DFT results

- a-Te0.39As0.34Ge0.27: r2SCAN with HSE06's shift (remark: a learned potential made the glass) refractive index at 1550 nm 4.056
- a-Se0.6Sb0.25Ga0.15: r2SCAN with HSE06's shift (remark: a learned potential made the glass) refractive index at 1550 nm 3.074
- amorphous As37Se39Te24: r2SCAN with HSE06's shift (remark: a learned potential made the glass) refractive index at 1550 nm 3.412
- a-Se0.39Te0.29Ge0.22Sb0.1: r2SCAN with HSE06's shift (remark: a learned potential made the glass) refractive index at 1550 nm 3.210
- amorphous Sb15Te65S20: r2SCAN with HSE06's shift (remark: a learned potential made the glass) refractive index at 1550 nm 4.384
- a-Te0.58Si0.22S0.2: r2SCAN with HSE06's shift (remark: a learned potential made the glass) refractive index at 1550 nm 3.067
- amorphous Si19Sb12Se54Te15: r2SCAN with HSE06's shift (remark: a learned potential made the glass) refractive index at 1550 nm 2.620
- amorphous Sb19Ge13Te68: r2SCAN with HSE06's shift (remark: a learned potential made the glass) refractive index at 1550 nm 4.697
- a-S-Sb (40 at.% Sb, balance S): r2SCAN with HSE06's shift (remark: a learned potential made the glass) refractive index at 1550 nm 2.716
- a-Te0.41Sb0.34Ge0.25: r2SCAN with HSE06's shift (remark: a learned potential made the glass) refractive index at 1550 nm 5.320
- amorphous As44Ge16P7Se33: r2SCAN with HSE06's shift (remark: a learned potential made the glass) refractive index at 1550 nm 3.278
- amorphous Ge22Se47Te31: r2SCAN with HSE06's shift (remark: a learned potential made the glass) refractive index at 1550 nm 3.056
- a-Se0.37Te0.35Ge0.28: r2SCAN with HSE06's shift (remark: a learned potential made the glass) refractive index at 1550 nm 3.131
- a-As0.42Te0.25Se0.2Ge0.13: r2SCAN with HSE06's shift (remark: a learned potential made the glass) refractive index at 1550 nm 3.603
- a-S0.55Sb0.19Te0.18Ge0.08: r2SCAN with HSE06's shift (remark: a learned potential made the glass) refractive index at 1550 nm 2.842
- amorphous Ge5Te78S17: r2SCAN with HSE06's shift (remark: a learned potential made the glass) refractive index at 1550 nm 4.539